Compound & Symmetry & Method & Remark & top zone-centre optical mode [1/cm] \\
\hline
Ta3TiC2 & P3m1 & DFT-PBEsol & without LO-TO splitting & 667 \\
B2 TiRu & Pm-3m & PET-OMAD-S (machine-learned potential) & without LO-TO splitting & 215 \\